## monoclinic CaMg₂Al₂N₄ (space group Cm, No. 8), temperature: 300, grain: 20
Boltzmann equation in PET-MAD, on a structure that the potential relaxed and DFT didn't results
average lattice thermal conductivity at 300 K for a grain size of 20 nm (BTE, machine-learning potential): 5.47 W/m-K

## tetragonal Ga₂SiTe (space group I4̄2d, No. 122), temperature: 300, grain: 20
Boltzmann equation in PET-MAD, on a structure that the potential relaxed and DFT didn't results
average lattice thermal conductivity at 300 K for a grain size of 20 nm (BTE, machine-learning potential): 2.65 W/m-K

## monoclinic Ca₂Ti₃O₈ (space group C2/m, No. 12), temperature: 300, grain: 20
Boltzmann equation in PET-MAD, on a structure that the potential relaxed and DFT didn't results
average lattice thermal conductivity at 300 K for a grain size of 20 nm (BTE, machine-learning potential): 2.37 W/m-K

## tetragonal CuCd₂GaSe₄ (space group I4̄2m, No. 121), temperature: 300, grain: 20
Boltzmann equation in PET-MAD, on a structure that the potential relaxed and DFT didn't results
average lattice thermal conductivity at 300 K for a grain size of 20 nm (BTE, machine-learning potential): 1.06 W/m-K

## triclinic Bi₄O₇ (space group P1̄, No. 2), temperature: 300, grain: 20
Boltzmann equation in PET-MAD, on a structure that the potential relaxed and DFT didn't results
average lattice thermal conductivity at 300 K for a grain size of 20 nm (BTE, machine-learning potential): 0.872 W/m-K

## hexagonal ZnO (space group P6₃mc, No. 186), temperature: 300, grain: 20
Boltzmann equation in PET-MAD, on a structure that the potential relaxed and DFT didn't results
average lattice thermal conductivity at 300 K for a grain size of 20 nm (BTE, machine-learning potential): 11.52 W/m-K

## La₂Sn₂O₇ pyrochlore, temperature: 300, grain: 20
Boltzmann equation in PET-MAD, on a structure that the potential relaxed and DFT didn't results
average lattice thermal conductivity at 300 K for a grain size of 20 nm (BTE, machine-learning potential): 2.43 W/m-K

## GaSiO3 (space group P-31m), temperature: 300, grain: 20
Boltzmann equation in PET-MAD, on a structure that the potential relaxed and DFT didn't results
average lattice thermal conductivity at 300 K for a grain size of 20 nm (BTE, machine-learning potential): 5.54 W/m-K

## rhombohedral YCuSe₂ (space group R3̄m, No. 166), temperature: 300, grain: 20
Boltzmann equation in PET-MAD, on a structure that the potential relaxed and DFT didn't results
average lattice thermal conductivity at 300 K for a grain size of 20 nm (BTE, machine-learning potential): 1.17 W/m-K

## cubic CdTe (space group F4̄3m, No. 216), temperature: 300, grain: 20
Boltzmann equation in PET-MAD, on a structure that the potential relaxed and DFT didn't results
average lattice thermal conductivity at 300 K for a grain size of 20 nm (BTE, machine-learning potential): 1.27 W/m-K